Computed values

crystal; symmetry; functional; result; experimental value
PbTiO3; No. 12; r2SCAN+rVV10; "∂Eg/∂p 3.9 meV/GPa; calculated dE_g/d ln V -0.27 eV; calculated direct-gap volume deformation potential aV 3.94 eV; bulk modulus −V(∂P/∂V) 70.6 GPa"; PbTiO3 (P4mm): bulk modulus = 81.56 GPa
AgSn; P63/mmc; r2SCAN; "imaginary part of the dielectric constant due to interband transitions at 0.5 eV 37; imaginary part of the dielectric constant due to interband transitions at 0.75 eV 54; imaginary part of the dielectric constant due to interband transitions at 1 eV 53; imaginary part of the dielectric constant due to interband transitions at 1.25 eV 54; imaginary part of the dielectric constant due to interband transitions at 1.5 eV 33; imaginary part of the dielectric constant due to interband transitions at 2 eV 14"; -